DFT results

compound	system	functional	solute-to-nearest-Cu distance for the Co solute [Å]	Q_Bader(Co solute) [e]	μ_Hirshfeld(Co solute) [Bohr magnetons]	site volume of the Co solute from Voronoi tessellation [Å³]
cobalt at the Σ3 (111)[1-10] symmetric tilt grain boundary in fcc copper	ground-state solute position, one solute per 0.66 nm² of boundary	r2SCAN	2.53	0.19	1.84	11.5